First-principles data

At the r²SCAN level, Nb3VO8 (space group Cmmm) (+1.2% uniaxial strain along [001]) shows a maximum first-shell V–neighbour separation r_max of 2.083 angstrom and an average Poisson strain of -0.386 %.
At the GGA-PBEsol level, VSnS4 (space group No. 65) (at 3 gigapascals) shows a maximum first-shell V–neighbour separation r_max of 2.338 angstrom and a relative volume variation of -3.137 %.